First-principles data

According to r²SCAN, B2 TiPt has an E_form of -0.83 eV/atom.
According to r²SCAN, KSnF3 in R3c has an E_form of -2.67 eV/atom.
At the r²SCAN level, Sc6ReTe2 in P-62m shows an E_form of -0.70 eV/atom.
According to r2SCAN+U, ScAlMoO6 in P312 has an E_form of -2.84 eV/atom.
According to r²SCAN, NaMg4AlP4 in C2/m (no spin) has an E_form of -0.78 eV/atom.
At the r²SCAN level, SrBO2(ClO2) in Cm shows an E_form of -1.70 eV/atom.
At the PBEsol level, Nb6PdAs in Pm-3 shows an E_form of -0.24 eV/atom.
According to HSE06+D3, InSeI in R3m has an E_form of -0.59 eV/atom.
According to r2SCAN+D4, Lu2SiBr2 in P-3m1 has an E_form of -1.50 eV/atom.
According to r²SCAN, Ca2PCl in R-3m has an E_form of -1.94 eV/atom.
According to r2SCAN+rVV10, CdInAlTe4 in I-4 has an E_form of -0.52 eV/atom.
According to r²SCAN, YScRh5P2 in P4/mmm has an E_form of -1.10 eV/atom.
According to r2SCAN+rVV10, SrCd2SbAs in P21/m has an E_form of -0.70 eV/atom.
According to PBEsol, Ti2Sn in P63/mmc has an E_form of -0.39 eV/atom.
At the r²SCAN level, HfTa2C2 in R-3m shows an E_form of -0.86 eV/atom.
According to r2SCAN+rVV10, TlHf2N3 in P-3m1 has an E_form of -1.41 eV/atom.
According to r²SCAN, BaSrLaGaO5 in Ima2 (no spin) has an E_form of -2.93 eV/atom.
According to r²SCAN, Mg2PtSi in P63/mmc has an E_form of -0.67 eV/atom.
According to r2SCAN+rVV10, ZrGeTe3Se in Pmn21 has an E_form of -0.68 eV/atom.
At the r2SCAN+rVV10 level, Mg2Zn2Ta2O9 in P3c1 shows an E_form of -2.75 eV/atom.
According to r²SCAN, NaZrMnH6 in F-43m has an E_form of -0.34 eV/atom.
Experiment gives BiI3 (R-3) a formation enthalpy of -151 kJ/mol, or -0.391 eV/atom (298 K). According to r2SCAN+D4, rhombohedral BiI3 in R-3 has an E_form of -0.53 eV/atom.
At the PBEsol level, Hg9(BO3)2 in R-3 shows an E_form of -0.78 eV/atom.
At the r2SCAN+rVV10 level, BaAg2Se2 in Pnma shows an E_form of -1.05 eV/atom.
According to r²SCAN, SrThO3 in R3c has an E_form of -3.62 eV/atom.
At the r2SCAN+rVV10 level, Hf2NCl2 in R-3m shows an E_form of -1.90 eV/atom.
According to r²SCAN, KAuCd4As2 in R-3m has an E_form of -0.35 eV/atom.
At the r²SCAN level, NaAsSe2 in Cc shows an E_form of -0.65 eV/atom.
At the optB86b-vdW level, cubic CsSnI3 shows an E_form of -0.96 eV/atom.
At the r2SCAN+rVV10 level, KGe2SbTe4 in R-3m shows an E_form of -0.32 eV/atom.
According to r²SCAN, RbSb2(PO4)(SO4)2 in P-1 has an E_form of -1.76 eV/atom.
At the r²SCAN level, Th7Ni3 in P63mc shows an E_form of -0.26 eV/atom.